Calculations on a sheet of InSiS3 with HSEsol yield a directional harmonic mean hole mass ⟨1/m_h*⟩⁻¹ of 2.586 m0.